Computed values

Ga dangling bond back-bonded to three N atoms near the SiO2/GaN(1-100) interface, 0.7 Å into the GaN from interface 2, total charge +1, reaction: Ga-H + H on an anion → bare Ga + H2; HISS (remark: one path at one site in one model; the reactants have a lower arrangement; not checked against measurements); energy of the initial state relative to the neutral dangling bond alone, H2 in the gas and a hole at the valence edge of GaN: -3.11 eV